* OH-terminated amorphous SiO₂ (4.1 OH nm⁻²), reaction O-[C3H9Si]* + AlMe2(OiPr) → O-AlMe(OiPr)* + [C3H9Si]Me (AlMe2(OiPr) = isopropoxodimethylaluminium) at a full inhibitor layer of (dimethylamino)trimethylsilane (bound by SiMe3(NMe2) + H* → SiC3H9* + C2H7N; 2.8 per nm²), 1.45 nm² cell, gas at 10 Pa: transition-state theory on r2SCAN+rVV10 (remark: not checked against measurements; one patch of a glass that a learned potential made; the slab has a lower form; with estimated vibrations) log10 of the pre-exponential factor for the reaction from the adsorbed state in s⁻¹ at 250 °C 9.0, log10 of the forward rate constant from the adsorbed state (s⁻¹) at 250 °C -6.4
* clean Ru(0001), reaction Hf(OtBu)4 → C16H35HfO4* + H* (by C-H scission; Hf(OtBu)4 = tetrakis(tert-butoxo)hafnium) at a full inhibitor layer of ethanol (bound by EtOH → C2H5O* + ½ H2; 5.7 per nm²), 1.57 nm² cell: optB88-vdW//r2SCAN+rVV10 (remark: not checked against measurements; the inhibitors move aside, over an unknown barrier) ETS − E(separated reactants) 0.97 eV, activation barrier relative to the adsorbed state 2.12 eV, ΔE‡ shift of the TS level by the inhibitor (inhibited − uninhibited, best site on each) 2.69 eV, energy of the adsorbed products relative to the separated reactants 0.70 eV
* gaseous YI2(OH)⁺, doublet, rearranged, cation of: hydroxodiiodoyttrium: ωB97X-D3(BJ) minimum internuclear distance r_min(Y–I) 2.829 Å, Y-O internuclear distance 1.932 Å
* a-In–Ga–Zn–O with cation ratio In:Ga:Zn = 3:1:1, O atom (bonded to 3 In and 1 Ga; to 4 In without the defect; 3.76 Å from the defect) at interstitial H (charge -1; as a hydroxyl; nearest metals In at 2.7 Å, In at 2.8 Å, In at 2.9 Å, In at 3.0 Å and Zn at 3.1 Å): r²SCAN (remark: such values missed their lab check; a learned potential made the glass; metals trap two of the electrons, and in HSE06 such forms are almost never as stable as charge +1; includes a lasting rearrangement of the glass) ¹⁷O C_Q 4.84 MHz, asymmetry parameter of the nuclear quadrupole interaction 0.05